Calculated properties

In₅Bi₂Te(001) surface (Cm), terminated by half a layer of In over 2 Bi and, on the other side, terminated by half a layer of In over Te by r2SCAN+rVV10 => γ_avg 0.46 J/m², mean tensile surface stress averaged over in-plane directions 0.5 N/m
MgZnRhO4 (Imma), (101) surface, ending in Mg over Zn and, on the other side, ending in Zn over 4 O by r²SCAN => γ_avg 1.36 J/m², mean tensile surface stress averaged over in-plane directions -1.6 N/m